DFT results

Compound & Case & Method & Net spin on the atom (in its Voronoi cell) [electrons] \\
\hline
elemental silicon (Si) & Cu substitutional (CuSi), charge -2, spin 1/2, about Cs symmetry, nucleus: Si with 1 Cu at 2.27 Å and 3 Si at 2.33 to 2.37 Å, 3.61 Å from the atom with the most spin, mean of 2 alike & PBEsol on HSE06 geometries & 0.065 \\